Simulation summary

At the HSE06 level, Ga in place of Ge at the interface of Al(001) on Ge(001) (1.55×10¹⁴ per cm²) (remark: an idealized interface; the same calculation in r2SCAN failed its lab check) shows an n-type SBH modulation by the interfacial dopant, relative to the undoped contact of 0.12 eV. According to r²SCAN, B substituting for Si at the interface between Ti3SiC2(0001) and 4H-SiC(0001) (2D concentration of 0.76×10¹⁴ atoms per cm²) (remark: an idealized interface; this method failed its lab check on Si and Ge) has an n-type SBH modulation by the interfacial dopant, relative to the undoped contact of 0.00 eV.